First-principles data

## hydroxylated bixbyite In2O3(111), OH_br density = 3.4 nm⁻² (br = bridging), reaction OH* + AcOH → OAc* + H2O (surface group's replacement), 1.78 nm² slab cell
r2SCAN+rVV10 results
remark: a more strongly bound state lies off this path
ZPE contribution to the adsorption energy of the precursor state before reaction: 0.01 eV